formula, case, functional, remark, result
"SiO₂ α-quartz (0001) with 9.7 geminal Si–OH per nm², following replacement of 9.7 OH per nm² with Cl", "one impact of a neutral 50 eV Ar atom, 0° incidence (along the normal), aimed 0.1 Å from the top Si atom, passing an Cl 1.5 Å above the top at 1.31 Å and an Si at the top at 0.10 Å, slab temperature 0 K, depths from the uppermost host atom, positive into the slab", r2SCAN molecular dynamics, "one trajectory, not a mean", distance from the projectile to its nearest atom (at 28.1 fs) 1.58 Å; distance from the projectile to its nearest atom (at 30.6 fs) 1.61 Å; distance from the projectile to its nearest atom (at 51.4 fs) 1.99 Å; distance from the projectile to its nearest atom (at 96.8 fs) 3.67 Å; distance from the projectile to its nearest atom (at 119.3 fs) 3.65 Å; distance from the projectile to its nearest atom (at 166.5 fs) 3.99 Å
rearranged amorphous Al₂O₃ with F, "one impact of a neutral 5 eV H atom, θ = 0° from the surface normal, impact parameter b = 1.32 Å (F, height 0.7 Å) and 1.45 Å (Al, depth 0.5 Å), T_slab = 0 K, depth = 0 at the topmost host atom, negative above", r2SCAN molecular dynamics, "one trajectory, not a mean; a learned potential made the glass", distance from the projectile to its nearest atom (at 13.6 fs) 0.97 Å; distance from the projectile to its nearest atom (at 14.8 fs) 0.90 Å; distance from the projectile to its nearest atom (at 19.1 fs) 1.61 Å; distance from the projectile to its nearest atom (at 23.7 fs) 1.82 Å; distance from the projectile to its nearest atom (at 32.5 fs) 1.49 Å; distance from the projectile to its nearest atom (at 37.2 fs) 2.66 Å
(100)-oriented silicon with 10.2 × 10¹⁴ chlorine atoms/cm² added to its bare p(2×2) asymmetric-dimer surface, "one impact of a neutral 5 eV H atom, 0° incidence (along the normal), aimed 0.1 Å from the top Si atom, passing an Cl 1.0 Å above the top at 1.85 Å and an Si at the top at 0.10 Å, slab temperature 0 K, depths from the uppermost host atom, positive into the slab", r2SCAN molecular dynamics, "one trajectory, not a mean", distance from the projectile to its nearest atom (at 0.3 fs) 3.00 Å; distance from the projectile to its nearest atom (at 2.3 fs) 2.53 Å; distance from the projectile to its nearest atom (at 4.4 fs) 2.14 Å; distance from the projectile to its nearest atom (at 6.6 fs) 1.51 Å; distance from the projectile to its nearest atom (at 8.9 fs) 1.07 Å; distance from the projectile to its nearest atom (at 10.6 fs) 1.30 Å
"hydroxylated monoclinic HfO2(-111), with 2.3 terminal OH, 2.3 bridging OH and 2.3 H2O per nm²", "one impact of a neutral 25 eV Ar atom, θ = 0° from the surface normal, impact parameter b = 1.16 Å (H, height 0.2 Å) and 1.18 Å (O, depth 0.3 Å), T_slab = 0 K, depth = 0 at the topmost host atom, negative above", r2SCAN molecular dynamics, "one trajectory, not a mean", distance from the projectile to its nearest atom (at 1.2 fs) 2.96 Å; distance from the projectile to its nearest atom (at 7.1 fs) 2.38 Å; distance from the projectile to its nearest atom (at 13 fs) 1.89 Å; distance from the projectile to its nearest atom (at 19 fs) 1.80 Å; distance from the projectile to its nearest atom (at 26.1 fs) 1.93 Å; distance from the projectile to its nearest atom (at 33.9 fs) 2.35 Å